Calculated properties

Q: What does DFT (PBE) give for LaPb2TaO6 (P4/mmm, No. 123)?
A: The ΔEf is -1.98 eV atom⁻¹.